Calculated properties

Calculations on BaSrGa₂Si₂ (P-3m1, trigonal) with r2SCAN meta-GGA yield a principal EFG component Vzz at the Si site of -1.46 ×10²¹ V/m² and an EFG asymmetry (Si) of 0.00.
Calculations on ZrRu5Ga4 (P4/mmm) with r2SCAN meta-GGA yield a principal EFG component Vzz at the Zr site of 0.69 ×10²¹ V/m², an EFG asymmetry (Zr) of 0.00, a Zr NQCC (absolute value) of 2.92 MHz and a highest-frequency Zr NQR line of 0.875 MHz.
With r2SCAN meta-GGA, we obtain for Y₂Pd₄GaGe₃ (P-4m2, tetragonal) a principal EFG component Vzz at the Y site of 2.56 ×10²¹ V/m², an EFG asymmetry (Y) of 0.64, a principal EFG component Vzz at the Ga site of -5.18 ×10²¹ V/m², an EFG asymmetry (Ga) of 0.00, a Ga NQCC (absolute value) of 21.4 MHz and a highest-frequency Ga NQR line of 10.7 MHz.
Calculations on Hf₅Ru₄Cu (P4/mmm, tetragonal) with r2SCAN meta-GGA yield a principal EFG component Vzz at the Cu site of 0.56 ×10²¹ V/m², an EFG asymmetry (Cu) of 0.00, a Cu NQCC (absolute value) of 2.98 MHz and a highest-frequency Cu NQR line of 1.49 MHz.
Calculations on AcRuOsSi₂ (I-4m2, tetragonal) with r2SCAN meta-GGA yield a principal EFG component Vzz at the Si site of 3.28 ×10²¹ V/m² and an EFG asymmetry (Si) of 0.30.
Calculations on Sc₃Pt₃Al₂ (P6₃/mcm, hexagonal) with r2SCAN meta-GGA yield a principal EFG component Vzz at the Sc site of 2.33 ×10²¹ V/m², an EFG asymmetry (Sc) of 0.67, a Sc NQCC (absolute value) of 12.4 MHz, a highest-frequency Sc NQR line of 2.53 MHz, a principal EFG component Vzz at the Al site of -0.14 ×10²¹ V/m² and an EFG asymmetry (Al) of 0.00.
Calculations on MnIrSe₄ (P2/m, monoclinic) with r2SCAN+rVV10 yield a principal EFG component Vzz at the Mn site of 2.20 ×10²¹ V/m², an EFG asymmetry (Mn) of 0.50, a Mn NQCC (absolute value) of 17.5 MHz and a highest-frequency Mn NQR line of 5.03 MHz.
Calculations on BiTi2TaO8 (C2/m) with r2SCAN meta-GGA yield a principal EFG component Vzz at the Bi site of -14.0 ×10²¹ V/m², an EFG asymmetry (Bi) of 0.04, a Bi NQCC (absolute value) of 143 MHz, a highest-frequency Bi NQR line of 23.8 MHz, a principal EFG component Vzz at the Ti site of 6.93 ×10²¹ V/m² and an EFG asymmetry (Ti) of 0.22.